Calculated properties

With r2SCAN molecular dynamics, we obtain for the recoil ejection of SiF from the surface of Cl-capped Si(111) (one Cl per first-layer Si) functionalized with 5.2 F per nm² by displacement of Cl (kick along the outward normal to the group SiF as a whole, which has 3 Si-Si bonds to the surface and whose Si lies 2.06 Å below the highest atom, 1.15 nm² cell at 0 K, one trajectory after a recoil of 7.684 eV) a height gain of the SiF after 113.58 fs of 3.55 Å.

Calculations on Ga on C's site in C (Fd-3m) (charge +1, spin 1, about C3v symmetry, nucleus: C with 4 C at 1.53 to 1.54 Å, 3.73 Å from the atom with the most spin, mean of 6 alike) with r2SCAN on HSE06 geometries (remark: probably depends on the cell's size; in a test radical the isotropic part was over 25% off the all-electron value) yield a ¹³C isotropic hyperfine parameter a$_{iso}$ of 1.42 MHz and a dipolar ¹³C hyperfine coupling constant T (A∥ = a$_{iso}$ + 2T) of 0.95 MHz.

Calculations on Co(iPr-amd)2 adsorbed on Si-terminated CoSi2(111) precovered with 6.1 Co per nm² (1.49 nm² cell, iPr-amd: N,N'-diisopropylacetamidinate) with r2SCAN+rVV10//rev-vdW-DF2 (remark: the same calculation in rev-vdW-DF2 missed its lab check on clean surfaces; the program warned about an electronic state; may be bound too weakly, as this method favours another spin; it binds differently on the clean surface) yield a weakening of adsorption relative to the clean surface (positive if weaker) of -0.50 eV.

With optB88-vdW//rev-vdW-DF2, we obtain for the reaction Si3H8* → SiH3SiH2SiH2* + H* on Si-terminated tetragonal MoSi2(112) precovered with 3.6 (Cp) per nm² (1.65 nm² cell) (remark: the same calculation in rev-vdW-DF2 missed its lab check on clean surfaces' barriers; the layer rearranges into a higher form than its reference, and a lower one may exist; the search may have missed a lower arrangement of the layer) an E$_a$ from the adsorbed reactant of 1.18 eV, an E$_a$ of the reverse step, with the products adsorbed apart as the reference of 1.16 eV and a transition-state energy referenced to the vapor-phase reactant of 0.61 eV.

With r2SCAN, we obtain for the Hf–O complex (Hf$_{Si}$–O$_{N}$) in β-silicon nitride (charge -3, on the N site with 3 Si at 1.73 to 1.74 Å, atom: O with 1 Si at 1.65 Å and 1 Hf at 1.99 Å, part of the defect) an O Bader charge q (ground state) of -1.47 e.

Calculations on the reaction NH3(g) + CH3* → NH2* + CH4(g) (exchange with a surface group; the molecule's H atom bonds to the surface group's C atom, and the rest of the molecule stays on the surface) at a surface Ga atom on otherwise clean GaN(10$\bar{1}$0) surface with a lone Al atom in the nearest same-kind top site that isn't bonded to the site (a neighbouring N bears H, 1.32 nm² cell) with ωB97M-V//r2SCAN+rVV10 (remark: not checked against measurements; includes a rearrangement after desorption) yield a desorption energy of the gaseous product of -0.08 eV.

With rev-vdW-DF2, we obtain for RuCl2(CO)3 adsorbed on Ru/Si-terminated CsCl-type RuSi(110) precovered with 16.5 Ru per nm² (0.97 nm² cell) (remark: the program warned about an electronic state; an adsorbed state may be short-lived; it may split as it lands) a net Bader charge of the adsorbate of -1.53 e, a work-function difference between the surface with and without the adsorbate of 0.18 eV and a highest adsorbate normal-mode frequency (harmonic approximation) of 2006 cm^-1.

With r2SCAN+rVV10, we obtain for the reaction Ti-O + H2 → Ti-H + H-O of one molecule with one Ti-O bond in amorphous SrTiO$_3$ network (at one 1.98 Å bond picked for a low transition state, with the attacked Ti bonded to 5 O, and the leaving O to 3 Ti and 1 Sr at angles of 96°, 107° and 156° to the bond) (remark: barely checked against measurements; a learned potential made the glass; other bonds change too; probably about 0.2 eV too low, to judge by coupled cluster on molecules; the search is unsure in glasses with a metal; reducing the cations instead may be far more favourable; the attacked bond doesn't fully break) a transition-state energy relative to the gas-phase molecule and pristine glass of 0.73 eV.

With binary-encounter-Bethe (BEB) theory on G0W0 levels//ωB97X-D3(BJ), we obtain for gaseous TiCpF (name: (cyclopentadienyl)fluorotitanium) (remark: not checked against measurements) a peak electron-impact total ionization cross section (TICS) of 16.8 Å² and an energy of the electron-impact ionisation cross-section maximum of 78 eV.

With HSE06 ΔSCF on r2SCAN+rVV10 geometries, we obtain for an O atom (bonded to H and O; donating an H bond to O) of intact adsorbed H2O2 on bare (101) surface of anatase TiO$_2$ (coverage 0.86 per nm²) (remark: less sure, as electrons probably drifted into a level that the hole pulls down) an O 1s binding energy (referenced to the vacuum level of the adsorbate-free surface, calibrated to one measured line) of 539.24 eV and a XPS chemical shift of O 1s from the substrate component of 3.60 eV.

With r2SCAN, we obtain for an O atom (bonded to 2 In and 2 Zn at 1.90 to 2.32 Å) in amorphous indium-zinc oxide (1:2 In:Zn) (defect-free, quenched sample 7) (remark: such values missed their lab check; a learned potential made the glass) a ¹⁷O quadrupole coupling C_Q (eQV_zz/h) of -3.48 MHz and an EFG asymmetry parameter η of 0.52.

Calculations on Co substituting for Al at the Σ5 (310)[001] symmetric tilt grain boundary in CsCl-type IrAl (one solute atom per 0.85 nm²) with RPBE (remark: not checked against measurements) yield a ΔW$_{sep}$ per solute atom (Rice-Wang), solute at the most stable site of either fracture surface, negative for embrittlement of 0.48 eV.

With PBEsol, we obtain for diffusion of the pair of substitutional S and a vacancy on Ru sites along the coincidence interface of RuAl(110) with Si-terminated 3C-SiC(111) (matched at 13:20 surface cells, rotated by 16.1°, SiC strained by 0.8% and -1.3%) (remark: the same calculation in r2SCAN missed its lab check; an idealized interface; the defect's lowest form includes an antisite, and might come apart) a defect segregation energy, E$_{seg}$, from the RuAl bulk to the boundary (negative for attraction) of -1.22 eV.

With HSE06, we obtain for Co on La's site in hexagonal La2O3 (P-3m1) (charge -2, spin 1, about C1 symmetry, nucleus: La with 7 O at 2.37 to 2.71 Å and 1 Co at 3.10 Å, 3.1 Å from the atom with the most spin) (remark: hardly checked against measurements for such a metal; the isotropic part lacks core polarization) a lanthanum-139 principal hyperfine constant closest to zero of -3.06 MHz, an intermediate-magnitude principal value of the ¹³⁹La hyperfine tensor of -3.45 MHz and a largest-magnitude principal value of the ¹³⁹La hyperfine tensor of -4.82 MHz.

Calculations on Sr incorporated on the Zr sublattice (Sr$_{Zr}$) in baddeleyite (zirconia) (net spin 1 μB at charge -1 and 0 μB at charge -2) with DD-r2SCAN (remark: one charge is never the lowest (negative U); such values missed their lab check) yield an effective phonon energy ħΩ in charge state -1, along the -1/-2 configuration coordinate of 36 meV, a ΔE$_{rel}$ at q = -2, initial geometry q = -1 of 1.70 eV, a HR factor, q = -2, starting at the q = -1 geometry of 42, an effective phonon energy ħΩ in charge state -2, along the -1/-2 configuration coordinate of 36 meV and a PL band width W(0 K) for electron capture by the -1 state of 0.68 eV.

With r2SCAN+rVV10//rev-vdW-DF2, we obtain for the reaction Mo((CH3)3CN)2(N(CH3)2)2* → Mo((CH3)3CN)(N(CH3)2)2* + (CH3)3CN* on Mo(110) precovered with 2.3 (CH3)3CN per nm² (1.75 nm² cell) (remark: the same calculation in rev-vdW-DF2 missed its lab check on clean surfaces' barriers) an E$_a$ from the adsorbed reactant of 0.89 eV.